First-principles data

Calculations on a single Al adatom at a close-packed step of Ir(100) with r²SCAN+rVV10 (remark: this method missed its lab check on metal adatoms) yield an adsorption energy at the step's foot, from the free atom (negative if bound) of -6.275 eV.